DFT results

1. NbFeCaSrO₆ (F4̄3m): r2SCAN meta-GGA electronic DOS in a window of about ±0.2 eV centered on the Fermi energy 0.552 states/eV per atom, spin polarisation near the Fermi level -52.48 %, largest local spin magnetic moment μ_spin 1.847 μB
2. bcc elemental antimony: DFT (PBE) electronic DOS in a window of about ±0.2 eV centered on the Fermi energy 0.635 states/eV per atom
3. barium zinc silicide BaZn₄Si₃ (P4/mmm): DFT-LDA electronic DOS in a window of about ±0.2 eV centered on the Fermi energy 0.233 states/eV per atom
4. intermetallic FeCo₄Ni (P3m1): r2SCAN meta-GGA electronic DOS in a window of about ±0.2 eV centered on the Fermi energy 0.645 states/eV per atom, spin polarisation near the Fermi level -60.66 %, largest local spin magnetic moment μ_spin 2.703 μB
5. L12 Ni3Fe (Pm-3m): revPBE electronic DOS in a window of about ±0.2 eV centered on the Fermi energy 0.729 states/eV per atom, average Fermi velocity 3.085 10⁵ m/s, spin polarisation near the Fermi level -58.62 %, largest local spin magnetic moment μ_spin 2.904 μB [measured: ordered moment = 2.99 μB (Cu3Au type, for Fe, ordered state)]
6. WNbS₂Te₂ (P3m1), -0.5% uniaxial strain along [1-100]: DFT-LDA electronic DOS in a window of about ±0.2 eV centered on the Fermi energy 0.655 states/eV per atom
7. ZrHf₂S₅Te (P3m1), +1.6% biaxial strain in the (0001) plane: vdW-DF (remark: doubtful) electronic DOS in a window of about ±0.2 eV centered on the Fermi energy 0.136 states/eV per atom
8. Si₂CGe (R3m), +1% uniaxial strain along [0001]: r2SCAN+D3(BJ) electronic DOS in a window of about ±0.2 eV centered on the Fermi energy 0.207 states/eV per atom
9. ZrTiPd2Si4 (Pm), +2% biaxial strain in the (100) plane, other dimensions held: r2SCAN meta-GGA electronic DOS in a window of about ±0.2 eV centered on the Fermi energy 0.272 states/eV per atom, E_strained − E_unstrained 10.73 meV/atom, direction-averaged in-plane stress σ_ip (positive for tension) 5.317 GPa
10. TiSTe (P63mc), on the lattice of MoSTe: PBE+D3(BJ) electronic DOS in a window of about ±0.2 eV centered on the Fermi energy 1.037 states/eV per atom, elastic tensor component C11 34.55 GPa, elastic tensor component C12 94.02 GPa, elastic tensor component C13 24.93 GPa, elastic tensor component C33 91.46 GPa, elastic tensor component C44 11.27 GPa
11. CoAl (R-3m): WC electronic DOS in a window of about ±0.2 eV centered on the Fermi energy 0.930 states/eV per atom, average Fermi velocity 3.306 10⁵ m/s, spin polarisation near the Fermi level -33.92 %, largest local spin magnetic moment μ_spin 0.670 μB, relative energy E_rel vs. the CsCl-type polymorph 378.6 meV/atom
12. Nb₂O₃Se (P3m1), -1.5% biaxial strain in the (0001) plane: r2SCAN meta-GGA electronic DOS in a window of about ±0.2 eV centered on the Fermi energy 1.004 states/eV per atom